Simulation summary

With r2SCAN, we obtain for TaTiSi2 (Pmc2_1) (2 + 2 superlattice) a calculated Eg of 0.00 eV.

With HSE12s+SOC, we obtain for Ir2CoNi (I-4m2) a calculated Eg of 0.00 eV.

With PET-OMat-S (machine-learned potential), we obtain for Nb3Ti2Mo2 (R-3m) a volume per atom of 17.1 A^3/atom.

Calculations on Ir2TeSeF2 (P3m1) (1 + 1 superlattice) with PET-MAD-S 1.6+D3(BJ) (machine-learned potential) yield a ΔHf of -0.71 eV/atom.

With r2SCAN+D3(BJ), we obtain for AgAuO2 (P2/m) (1 + 1 superlattice) (remark: doubtful: two programs disagree under rev-vdW-DF2) an a-axis lattice constant of 6.102 angstrom, a length of lattice vector c of 6.263 angstrom and a conventional unit-cell parameter β of 101.0 deg.

Calculations on Heusler FeCo2Ge (Fm-3m) with r2SCAN (remark: doubtful) yield a spin polarization P close to the Fermi level of 30.38 %.

With r2SCAN, we obtain for Sc4Ru2LiCu (P4/mmm) (1 + 1 superlattice) a volume per atom of 16.9 A^3/atom.

Calculations on Lu2NAs (R-3m) with r2SCAN yield a D_calc of 10.31 g/cm³, a mean nearest-neighbor separation of 2.542 angstrom, an a-axis lattice constant of 3.635 angstrom, a length of lattice vector c of 18.53 angstrom and an average distance d_avg from Lu to the 3 nearest atoms of 2.470 angstrom.